DFT results

Crystal  Symmetry  Case  Method  Bulk elastic modulus [GPa]
Pt2Si  I4/mmm  at 2.5 GPa  PBEsol  243